Within r2SCAN+rVV10, 3R-ZrCl₂ (at 300 K) is found to have a lattice thermal conductivity (a) of 37 W/(m K), a lattice thermal conductivity (b) of 37 W/(m K) and a lattice thermal conductivity (c) of 1.9 W/(m K). Within r2SCAN+rVV10, In2 Mn1 S1 Se3 in P1 (at 600 K) is found to have a lattice thermal conductivity (a) of 1.7 W/(m K), a lattice thermal conductivity (b) of 1.8 W/(m K) and a lattice thermal conductivity (c) of 2.2 W/(m K). Be2 Gd2 Ge1 O7 in P-42₁m (at 600 K) was studied in r2SCAN, where its lattice thermal conductivity (a) equals 3.1 W/(m K), its lattice thermal conductivity (b) equals 3.1 W/(m K) and its lattice thermal conductivity (c) equals 3.4 W/(m K). Within r2SCAN, Cu2 Mg1 Se4 Si1 in I-42m (at 300 K) is found to have a lattice thermal conductivity (a) of 4.8 W/(m K), a lattice thermal conductivity (b) of 4.8 W/(m K) and a lattice thermal conductivity (c) of 4.0 W/(m K).